Simulation summary

## Cl6Na2Zr (space group No. 148), two-dimensional structure, 3 layers
LDA results
conduction band minimum below the vacuum level: 4.62 eV

## CuFe2S3(010) (space group No. 62), 9.6 Å film
HSE06 results
remark: doubtful
conduction band minimum below the vacuum level: 5.21 eV

## AsScTe, (010)-oriented film, about 8 Å thick (on the ordered crystal's own axes), with P for the outermost As
r2SCAN results
conduction band minimum below the vacuum level: 4.28 eV

## MgO3Ti(100) (space group No. 2), 5.0 Å film
HISS results
conduction band minimum below the vacuum level: 1.45 eV

## Sr2OPo (space group P4/nmm), (100) surface, 9.6 Å film
HISS results
conduction band minimum below the vacuum level: 2.00 eV

## Ca2ZnO3 (space group Cmc21), (110) surface, 11.2 Å film
HSE06 results
remark: doubtful: the cells may differ in a second way, such as a distortion that only some of them made, so their differences needn't come from the stated change
conduction band minimum below the vacuum level: 1.31 eV

## Fr2I6Pt, (111)-oriented film, about 13 Å thick (on the ordered crystal's own axes), with Cs for the outermost Fr
HSE06 results
conduction band minimum below the vacuum level: 4.47 eV

## CdMn2Br6 (space group P-31m), sheet, 2 layers
rVV10 results
conduction band minimum below the vacuum level: 4.56 eV

## Bi2Ca3HNa(010) (space group No. 71), 9.4 Å film
LDA results
conduction band minimum below the vacuum level: 1.94 eV

## MgP2Zn2(11-20) (space group No. 164), 5.9 Å film
r2SCAN results
conduction band minimum below the vacuum level: 4.16 eV

## Sn2SrTe3(110) (space group No. 26), 12.1 Å film
HSE06 results
conduction band minimum below the vacuum level: 3.21 eV

## SbSe2 (space group No. 12), two-dimensional structure, 2 layers
rVV10 results
conduction band minimum below the vacuum level: 4.27 eV

## BrIPb(010) (space group No. 62), 11.2 Å film
PBEsol+D3(BJ) results
conduction band minimum below the vacuum level: 3.69 eV

## O6PbSnSr2(010) (space group No. 14), 5.9 Å film
PBEsol results
conduction band minimum below the vacuum level: 3.99 eV

## O3Rb(001) (space group No. 14), 11.2 Å film
r2SCAN results
conduction band minimum below the vacuum level: 3.49 eV

## BaCaCdPAs (space group Cmc21), (010) surface, 8.6 Å film
r2SCAN results
conduction band minimum below the vacuum level: 1.50 eV

## BaSr2RhO5 (space group Immm), (100) surface, 7.6 Å film
HSEsol results
remark: doubtful: this k-mesh is coarse for a metal
conduction band minimum below the vacuum level: 2.69 eV

## F6LiPdRb(11-20) (space group No. 149), 10.5 Å film
r2SCAN+D3(BJ)-ATM results
conduction band minimum below the vacuum level: 7.41 eV

## NiSSe(001) (space group No. 198), 5.7 Å film
HSE06 results
remark: doubtful
conduction band minimum below the vacuum level: 4.68 eV

## AgBaI3(001) (space group No. 12), 15.2 Å film
r2SCAN results
conduction band minimum below the vacuum level: 2.25 eV

## MgPb2S2Se(11-20) (space group No. 156), 4.1 Å film
r2SCAN+rVV10 results
conduction band minimum below the vacuum level: 2.68 eV

## AgHgRbSe2(010) (space group No. 12), 4.4 Å film
LDA results
conduction band minimum below the vacuum level: 2.87 eV

## C4SiTaZr2(11-20) (space group No. 156), 6.8 Å film
r2SCAN results
conduction band minimum below the vacuum level: 3.18 eV

## BiInO3 (space group Pnma), (001) surface, 8.4 Å film
PBEsol results
conduction band minimum below the vacuum level: 3.02 eV